Simulation summary

| Formula | Symmetry | System | Functional | Remark | Result | experiment |
|---|---|---|---|---|---|---|
| La1 Pt2 Si1 | R-3m | - | DFT-PBEsol | - | density 11.69 g/cm^3; average nearest-neighbour interatomic distance 2.654 Å; lattice parameter a 4.182 Å; lattice constant c 15.68 Å; mean Pt-site bond distance (CN = 6) 2.623 Å | - |
| Ru2SnSeS2 | Pc | +3% uniaxial strain along [010] | DFT-PBEsol | - | maximum first-shell S–neighbour separation r_max 2.555 Å; mean transverse normal strain -0.734 % | - |
| Cd2AsBr | R3m | - | MACE-MPA-0 (machine-learned potential) | - | formation energy -0.4 eV atom⁻¹ | - |
| Hf4ZrN5 | I4/m | +0.8% biaxial strain in the (001) plane | DFT-PBEsol | - | volume per atom 12 A^3/atom | - |
| Ga2 In1 N3 | P3m1 | - | HSE06@PBE | - | computed E_gap 1.5 eV | - |
| Br3 Cl1 Na2 Pd1 | Amm2 | - | DFT-PBEsol | - | formation energy -1.2 eV atom⁻¹ | - |
| Ca1 Pd2 Si2 | I4/mmm | - | SevenNet-l3i5 (machine-learned potential) | - | volume per atom 18 A^3/atom | - |
| TiTaRu2 | P4/mmm | - | DFT-r2SCAN | - | frequency of the lowest Γ-point optical mode (negative values denote imaginary frequencies) 127.7 1/cm | - |
| S1 Se1 Sn1 | - | atomically thin sheet, biaxial in-plane strain ε = -1.6% | DFT-PBEsol | - | reciprocal of the direction-averaged inverse hole effective mass 0.316 mₑ; E_strained − E_unstrained 6.292 meV atom⁻¹; avg. in-plane σ2D (tension > 0) -1.508 N/m | - |
| Cd1 O1 | Fm-3m | - | AM05 | - | DOS near EF (about ±0.2 eV) 0.042 states/eV per atom | - |
| Ga1 In1 O3 | R32 | under biaxial strain of -2.4% in the (0001) plane | DFT-PBE | - | (0001) out-of-plane strain 2.189 % | - |
| Ge1 Hf1 O8 Ti1 Zr1 | I-4 | - | DFT-PBE | - | density 6.660 g/cm^3; average nearest-neighbour interatomic distance 1.882 Å; lattice parameter a 4.945 Å; lattice constant c 10.57 Å; mean Ti-site bond distance (CN = 4) 1.866 Å | - |
| Mn2PtZn | P4/mmm | - | SevenNet-l3i5 (machine-learned potential) | - | formation energy -0.2 eV atom⁻¹ | - |
| Ba1 Ca1 O6 Ti2 | Amm2 | in the BaSrTi2O6 lattice | DFT-PBEsol | without LO-TO splitting | ω_max(Γ) 783 1/cm | - |
| ordered MnSe0.5Te0.5 | P2/m | uniaxially strained by +1.5% along [001] | DFT-r2SCAN | - | total magnetic moment per atom 0.0 μB/atom | - |
| Mg2SSe | P-4m2 | +0.8% uniaxial strain along [001] | DFT (LDA) | - | computed E_gap 2.8 eV | - |
| Ge2 O6 Ti1 Zr1 | Fm-3m | - | DFT-r2SCAN | - | formation energy -2.2 eV atom⁻¹ | - |
| Nb1 S2 | - | atomically thin sheet | DFT-PBEsol | - | electron work function 6.3 eV | - |
| 4H-ZnS | - | (0001)-plane biaxial strain: -2.25%, cell clamped out of plane | PBE+D3(BJ) | - | frequency of the lowest Γ-point optical mode (negative values denote imaginary frequencies) 36.30 1/cm | - |
| CdHgSTe | P3m1 | +2.4% uniaxial strain along [0001], other dimensions held | DFT-HSE06 | - | computed minimum direct band gap 0.263 eV | - |
| Cl1 H1 Na2 | R-3m | under biaxial strain of +1% in the (0001) plane | revTPSS | - | volume per atom 19 A^3/atom | - |
| fcc Fe | Fm-3m | - | PBE+rVV10L | - | Debye temperature from elastic constants 613.6 K | Fe (phase not stated): Debye temperature = 453 K (32 to 95 K, calorimetric, heat capacity Debye fit) |
| Ni1 O2 | P63/mmc | - | vdW-DF2 | - | ΔE relative to I4/m -32.64 meV atom⁻¹ | - |
| Heusler Co2MnGa | - | - | TPSS | - | volume per atom 11 A^3/atom | - |